Ag2NiF4 in #55 by hybrid DFT (HSE06) -> cell volume per atom 13.8 Å^3/atom
ordered Mg0.25Zn0.75O(1 1 -1) surface in #8 by DFT (r2SCAN) -> surface formation energy 1.21 J/m^2
NaCo2Se2 in I4/mmm by DFT (r2SCAN) -> theoretical density 5.21 g/cm³, E_hull (compound itself excluded from the hull) 67 meV per atom, cohesion energy 3.62 eV per atom, total DOS at the Fermi energy 0.41 per eV per atom
LiSr2FeN2 in #131 by a test of r2SCAN's magnetic order (no splitting calculated) (remark: not an altermagnet) -> mean altermagnetic spin-splitting energy calculated with the HSE06 hybrid functional 0.000 eV
CoPd5Ge3 in #160 by DFT (r2SCAN) -> formation energy per atom -0.41 eV per atom
Cs5KAsI3 in #4 by DFT (r2SCAN) -> calculated minimum direct band gap 0.86 eV
Li6LaAs3 in #186 by DFT (r2SCAN) -> magnetic moment per atom 0.00 μ_B/atom
LaVAl2 in #2 by DFT (r2SCAN) -> theoretical density 4.95 g/cm³, E_hull (compound itself excluded from the hull) 92 meV per atom, cohesion energy 4.30 eV per atom, total DOS at the Fermi energy 0.73 per eV per atom
CuFeRh2O5 in P-6m2 by r2SCAN+U -> B0 203 GPa
SrNiIrO6(11-22) surface in #149 by r2SCAN+U -> surface formation energy 0.83 J/m^2
CuAl2SbO6 in #146 by r2SCAN+rVV10 -> cell volume per atom 9.8 Å^3/atom
In5Al7O18 in #17 by hybrid DFT (HSE06) -> magnetic moment per atom 0.00 μ_B/atom
Fe3GaO6 in #143 by hybrid DFT (HSE06) -> magnetic moment per atom 0.17 μ_B/atom
SbPO4 in #129 by hybrid DFT (HSE06) -> calculated bandgap 4.83 eV
PbGeO4 in P2/c by hybrid DFT (HSE06) -> calculated minimum direct band gap 1.68 eV
beta-C3N4 by r2SCAN+rVV10 -> cell volume per atom 6.1 Å^3/atom
GaNb3N6 in #164 by DFT (r2SCAN) -> magnetic moment per atom 0.00 μ_B/atom
Si2B11P in #36 by DFT (r2SCAN) -> theoretical density 2.38 g/cm³, E_hull (compound itself excluded from the hull) 89 meV per atom, cohesion energy 5.87 eV per atom
FeNi2Pt2(5 1 1) surface in #65 by DFT (r2SCAN) -> surface formation energy 1.87 J/m^2
MnAs2O4 in P42/mbc by DFT (r2SCAN) -> cell volume per atom 15.1 Å^3/atom
CuNiCoFeO4 in P21/m by r2SCAN+U -> cell volume per atom 10.4 Å^3/atom
Pm3Yb3TlPbN2 in R-3m by r2SCAN+rVV10 -> theoretical density 10.03 g/cm³, total DOS at the Fermi energy 1.008 per eV per atom
CoVO3 in P-1 by r2SCAN+U -> formation energy per atom -2.00 eV per atom
PdNbO4 in #13 by DFT (r2SCAN) -> cell volume per atom 11.4 Å^3/atom